ωB97X run on Sn2As2Se5 in P-3m1, P-3m1 order with 29% unlike pairs finished: calculated E_gap = 3.43 eV
PET-OMat-S (machine-learned potential) run on HfTi2Cr2N5 in R3m, +2.4% biaxial strain in the (0001) plane, other dimensions held finished: energy difference ΔE with respect to the unstrained lattice = 18.52 meV/atom, direction-averaged in-plane stress σip (positive for tension) = 11.98 GPa